Within DFT-r2SCAN, tetragonal Ti₈Pt₃Ag [P4/mmm] is found to have a number of electrons per f.u. not assigned to any atom of 0.75. Within r²SCAN+rVV10, orthorhombic ordered Hg₀.₅Cd₀.₅Se [Pmn2₁] is found to have an electric field gradient (EFG) V_zz at mercury nuclei of -1.07 ×10²¹ V/m², a (V_xx − V_yy)/V_zz at the Hg site of 0.70, a modulus of the mercury nuclear quadrupole coupling e²Qq/h of 10.0 MHz and a highest Hg NQR frequency of 5.40 MHz. Cl on O's site in Ag25Bi3O18 [P-3] (site 6g at 0.16 0.46 0.06, in equilibrium with the phases into which the crystal would decompose) was studied in r²SCAN with HSE06 band edges (remark: further charges may be stable), where its formation energy E_f of the defect with charge +1 for a Fermi level at the top of the valence band equals -0.19 eV. tetragonal Sr₃Au [P4/mmm] was studied in DFT-r2SCAN, where its magnetization M equals 0.00 Bohr magnetons per atom. Within DFT-r2SCAN, orthorhombic CaYIr₂Ge₄ [Immm] is found to have an electric field gradient (EFG) V_zz at iridium nuclei of -20.5 ×10²¹ V/m², a (V_xx − V_yy)/V_zz at the Ir site of 0.31, a modulus of the iridium nuclear quadrupole coupling e²Qq/h of 404 MHz and a highest Ir NQR frequency of 205 MHz. Co5Pt [Cmmm] was studied in r²SCAN + spin-orbit coupling, where its MAE per unit volume equals 0.98 MJ/m³, its magnetocrystalline anisotropy (MCA) equals 0.086 meV per magnetic atom, its anisotropy field B_a equals 1.5 T, its dimensionless magnetic hardness (κ) equals 0.68 and its theoretical (BH)_max equals 538 kJ/m³. Within r²SCAN + spin-orbit coupling, holes in monoclinic BaAuSe₃ [P2₁/m] (remark: The undoped crystal's own electrons and holes change the coefficient by 10 μV/K or more up to 10²¹ per cm³ at 300 K, up to 10²¹ at 600 K and up to 10²¹ at 900 K, and the second set's often at heavier doping and lower temperature too. Those values, of which some even have their sign reversed, hang on the overlap, and on giving electrons and holes the same relaxation time. r2SCAN can close a real gap. HSE06 gives these bands no gap) is found to have a Seebeck coefficient at 600 K and a carrier concentration of 1e+21 cm⁻³ of -8 μV K⁻¹. Within r²SCAN+rVV10 shifted to the HSE06 gap, orthorhombic Rb₂BeMnS₄ [Fddd] is found to have a direct absorption coefficient at 589 nm of 6.0 per μm. Within r²SCAN+rVV10, monoclinic SrIrCl₆ [C2/c] is found to have a modulus of the iridium nuclear quadrupole coupling e²Qq/h of 347 MHz and a highest Ir NQR frequency of 174 MHz. Within HSE06 + spin-orbit coupling, holes in pyrite-type RuSe₂ is found to have a (S²σ/τ)_max at T = 300 K of 38 ×10¹⁰ W/(m K² s), a (S²σ/τ)_max at T = 600 K of 57 ×10¹⁰ W/(m K² s) and a (S²σ/τ)_max at T = 900 K of 63 ×10¹⁰ W/(m K² s). A Ta self-interstitial in M'-LuTaO₄ (defect formation energy minimized over growth conditions) was studied in r²SCAN with HSE06 band edges, where its formation energy E_f of the defect with charge +1 for a Fermi level at the top of the valence band equals 0.43 eV. monoclinic Na₂Mn₂CrS₆ [C2/m] was studied in DFT-HSE06, where its computed band gap equals 0.27 eV. tetragonal FeNi₅As [P4/mmm] was studied in r²SCAN + spin-orbit coupling, where its orbital moment per Fe atom (M ∥ c) equals 0.054 Bohr magnetons and its Fe orbital magnetic moment (spin quantization axis along a) equals 0.051 Bohr magnetons. cubic CoPt₆Cu [Fm3̄m] was studied in DFT-r2SCAN, where its average Bader volume of Co equals 9.7 Å³, its average Bader volume of Pt equals 16.0 Å³ and its average Bader volume of Cu equals 9.8 Å³. tetragonal ordered Ba₀.₂Sr₀.₈Te [I4/mmm] was studied in HSE06 + spin-orbit coupling, where its intrinsic σ/τ at 900 K equals 2e-05 ×10¹⁸ per Ω m s. Within DFT-r2SCAN, hexagonal Sc₃Ir₃Ge₂B [P6̄2m] is found to have a modulus of the iridium nuclear quadrupole coupling e²Qq/h of 319 MHz and a highest Ir NQR frequency of 160 MHz. Within DFT-r2SCAN, orthorhombic Rh₂PtGe [Cmcm] is found to have an electric field gradient (EFG) V_zz at platinum nuclei of 6.51 ×10²¹ V/m² and a (V_xx − V_yy)/V_zz at the Pt site of 0.29. triclinic KHg₂RhBr₈ [P1̄] was studied in r²SCAN+rVV10, where its modulus of the mercury nuclear quadrupole coupling e²Qq/h equals 199 MHz and its highest Hg NQR frequency equals 111 MHz. Within r²SCAN+U shifted to the HSE06 gap, rhombohedral Sr₃LaMn₂Ti₂O₁₂ [R3̄m] is found to have a direct absorption coefficient at 589 nm of 33 per μm. Within r²SCAN+rVV10, La4SnP2 [Cmcm] is found to have a ρλ figure of merit along the worst transport axis of 340 ×10⁻¹⁶ Ω m². Within DFT-r2SCAN, orthorhombic La₂Mg₄CoIr [Amm2] is found to have a modulus of the iridium nuclear quadrupole coupling e²Qq/h of 580 MHz and a highest Ir NQR frequency of 331 MHz. Interstitial B in rutile SnO2 [P42/mnm] (in the growth that favours it most) was studied in r²SCAN with HSE06 band edges (remark: further charges may be stable), where its formation energy for E_F in the middle of the band gap equals -1.63 eV. Holes in monoclinic K₃HSe₂O₈ [C2/c] was studied in r²SCAN + spin-orbit coupling (remark: The holes are so heavy that they may hop rather than move in bands, which the calculation assumes), where its (S²σ/τ)_max at T = 600 K equals 8.6 ×10¹⁰ W/(m K² s) and its (S²σ/τ)_max at T = 900 K equals 8.4 ×10¹⁰ W/(m K² s). Within r²SCAN + spin-orbit coupling, monoclinic K₃FeO₃ [C2/m] is found to have a m_orb(Fe) for M ∥ [1 0 −0.52] of 0.017 Bohr magnetons and a m_orb(Fe) for M ∥ [0.56 0 1] of 0.017 Bohr magnetons.